NbMoB3 (Cmcm) / r²SCAN / shear modulus 217 GPa / Young's modulus 527 GPa
HfZrO4 (P21/c) / r²SCAN / shear modulus 104 GPa / Young's modulus 269 GPa
BaZnOTe (P3m1) / r²SCAN / shear modulus 20 GPa / Young's modulus 53 GPa
SiSe2 (I-42d) / r²SCAN / shear modulus 17 GPa / Young's modulus 42 GPa
Hf3RhO (Cmcm) / r²SCAN / shear modulus 85 GPa / Young's modulus 222 GPa
Pr3Pt8Ga3 (C2/m) / r²SCAN / shear modulus 38 GPa / Young's modulus 104 GPa
Co3Ni8 (C2/m) / PBEsol / shear modulus 118 GPa / Young's modulus 302 GPa
CuAl2S4 (Fd-3m) / r²SCAN / shear modulus 35 GPa / Young's modulus 94 GPa
SrMg5Bi4 (P-3m1) / r2SCAN+rVV10 / shear modulus 20 GPa / Young's modulus 51 GPa
Li4V7O12 (C2/m) / r2SCAN+U / shear modulus 75 GPa / Young's modulus 189 GPa
AgI4 (P1) / r2SCAN+rVV10 / shear modulus 4 GPa / Young's modulus 11 GPa
BaAsF (Cmcm) / r2SCAN+rVV10 / shear modulus 27 GPa / Young's modulus 68 GPa
Ag2MgSiS4 (I-42m) / r2SCAN+rVV10 / shear modulus 17 GPa / Young's modulus 46 GPa
La2Co2AlC (Immm) / r²SCAN / shear modulus 31 GPa / Young's modulus 83 GPa
ThCuPO (P4/nmm) / r2SCAN+rVV10 / shear modulus 83 GPa / Young's modulus 211 GPa
CoAs2O6 (P-31m) / r²SCAN / shear modulus 85 GPa / Young's modulus 220 GPa